DFT results

gas-phase ion-pair formation e⁻ + PhCN → C7H4N⁺ (SMILES N#Cc1[c]cccc1) + H⁻ + e⁻, parent molecule: benzonitrile by B2GP-PLYP-D3(BJ)//ωB97X-D3(BJ) (remark: not checked against measurements) -> thermochemical threshold at 0 K 13.29 eV